{"formula": "strontium hafnium selenide", "sg": "P-1", "case": "in the unit cell of BaHfSe3", "xc": "DFT-PBEsol", "remark": "without LO-TO splitting", "highest zone-center phonon [cm⁻¹]": 222}
{"formula": "Ag2ZnTiS4", "sg": "I-4", "xc": "SevenNet-0 (machine-learned potential)", "bulk modulus [GPa]": 50}